An added C atom (bonded to 4 C at 1.65 to 1.71 Å; 3.7 Å into the 4H-SiC from the interface) at C on Si's site (charge 0; 3.7 Å into the 4H-SiC from the interface) in a stack of nitrided SiO2 on 4H-SiC(11-20) was studied in HSE06 hybrid DFT (remark: one small model of the interface), where its ground-state intrinsic atomic orbital (IAO) charge on the carbon atom equals 0.09 e.

the gas-phase oxidative addition Pt(CH3)2(cod) + H2S → PtH(CH3)2(cod)(SH) (cod: 1,5-cyclooctadiene) was studied in transition-state theory with Eckart tunneling on PW6B95-D3(BJ)//ωB97X-D3(BJ) (remark: the same calculation in ωB97M-V missed its lab check on rates; part of the path wasn't followed, so the barrier may be higher; may be far slower at low pressure), where its log₁₀ of the rate coefficient in cm³ molecule⁻¹ s⁻¹ at 100 °C in the high-pressure limit equals -26.3, its log₁₀ of the rate coefficient in cm³ molecule⁻¹ s⁻¹ at 200 °C in the high-pressure limit equals -23.7, its log₁₀ of the rate coefficient in cm³ molecule⁻¹ s⁻¹ at 300 °C in the high-pressure limit equals -21.9 and its log₁₀ of the rate coefficient in cm³ molecule⁻¹ s⁻¹ at 400 °C in the high-pressure limit equals -20.6.

the gas-phase ligand exchange Ir(acac)(cod) + TiCl4 → Ir(cod)Cl + Ti(acac)Cl3 (acac: acetylacetonate, cod: 1,5-cyclooctadiene) was studied in ωB97X-D3(BJ), where its interatomic distance R(Ir-Cl) of the newly created bond in the first product equals 2.29 Å, its Ir-Cl Mayer BO (bond formed, product 1) equals 0.84, its Hirshfeld charge q(Ir) in the first product equals 0.24 e, its distance between the newly bonded Ti and O atoms in the second product equals 1.90 Å, its Mayer bond index for the Ti-O bond formed in the second product equals 1.19 and its Hirshfeld charge of the titanium atom in the second product equals 0.46 e.

Within PBEsol ΔSCF on r2SCAN+rVV10 geometries, a surface O atom (bonded to 2 In, and to O of the adsorbate; 0.2 Å above the adsorbate-free surface's top heavy atom) beside adsorbed atomic O on bare bixbyite In2O3(111) (coverage 0.56 per nm²) (remark: a bond of the surface opens) is found to have an O 1s core-level binding energy (CLBE, from the surface's pre-adsorption vacuum level, aligned to one measured peak) of 536.40 eV and a ΔE_B(O 1s) relative to the substrate line of 1.30 eV.